Calculated properties

HSE run on diamond cubic Si, substitutional B neighboring a vacancy, in its lowest form at each charge (remark: the spin is unsure) finished: (0/−1) level relative to the valence band maximum = 0.76 eV, d(ET − EV)/dp, 0/-1 level = 11 meV/GPa, pressure coefficient of the depth of the (0/-1) charge transition level below the conduction band edge = -28 meV/GPa
r²SCAN run on N_O in amorphous In-Ga-Zn-O (In:Ga:Zn = 2:1:1), at an O site originally bonded to Zn at 1.99 Å, Zn at 2.02 Å, In at 2.15 Å, In at 2.17 Å (remark: a learned potential made the glass; not checked against measurements, and a related check on crystals missed; one site in one model) finished: (+1/−1) level relative to the valence band maximum = 0.28 eV
HISS run on wurtzite GaN [P63mc, #186], Pb at the Ga position, net spin 1 μB at charge 0 and 0 μB at charge -1 (remark: this method missed its lab check) finished: (0/−1) level relative to the valence band maximum = 3.53 eV, (0/−1) level's depth below the conduction band minimum = 0.52 eV
r²SCAN+rVV10 on r²SCAN geometries run on amorphous Al2O3 with one added Be atom, mean over cells' lowest sites (remark: not checked against measurements; a learned potential made the glass; a charge between them is left out, as it didn't stay on the guest) finished: (+2/0) level relative to the valence band maximum = 3.53 eV
DD-RSH-CAM run on anatase TiO2, Cr at the Ti position (remark: less sure for a partly filled d or f shell; a charge may not be stable; this method missed its lab check) finished: (+1/0) level relative to the valence band maximum = 1.46 eV, (+1/0) level's depth below the conduction band minimum = 3.20 eV, (0/−1) level relative to the valence band maximum = 1.63 eV, (0/−1) level's depth below the conduction band minimum = 3.03 eV
r²SCAN with HSE06 band edges run on alpha-Si3N4 [P31c, #159], Mn at an interstitial site (remark: a lower state may be missing; less sure for a partly filled d or f shell; an unsure finite-size correction; the host's gap may be too narrow) finished: (0/−4) level relative to the valence band maximum = 5.35 eV, (0/−4) level's depth below the conduction band minimum = 0.78 eV
HSE06 + a hydrogenic model with r²SCAN's band mass run on CuAu-I GaAlAs2, Li at an interstitial site, an ordered alloy (remark: a lower state may be missing; this method missed its lab check) finished: (+1/0) level relative to the valence band maximum = 1.83 eV, (+1/0) level's depth below the conduction band minimum = 0.02 eV
dielectric-dependent range-separated hybrid r²SCAN run on nickel adatom on free-standing single-layer 1T-HfSe2 (remark: such values missed their lab check) finished: (0/−1) level relative to the valence band maximum = 1.74 eV, (0/−1) level's depth below the conduction band minimum = 0.31 eV, ε(0/-1) − E_vac = -4.75 eV, (−1/−2) level relative to the valence band maximum = 2.11 eV, (−1/−2) level's depth below the conduction band minimum = -0.06 eV, ε(-1/-2) − E_vac = -4.38 eV